r²SCAN+rVV10 gives Ac2PbSi2S8 in No. 9 a distance between the nearest silicon and sulfur atoms of 2.11 Å, a distance between the nearest lead and sulfur atoms of 2.84 Å and a distance between the nearest actinium and sulfur atoms of 2.93 Å.
DFT-r2SCAN predicts that CrOSe in No. 12 has a shear elastic modulus of 46.9 GPa, a Young's modulus E of 123 GPa, a Poisson's ratio (μ) of 0.31, a ρ of 5.23 g/cm3, a hydrostatic bulk modulus of 106 GPa and a universal elastic anisotropy (AU) of 1.8.
DFT-r2SCAN gives Zr4AgS8 in No. 166 a volume of 23 Å³/atom.
r²SCAN+U gives CoInF5 in C2/c a maximum sphere-projected spin moment of 2.63 Bohr magnetons and an altermagnetic stabilisation energy, min E_other − min EAM of -0.2 meV per magnetic atom.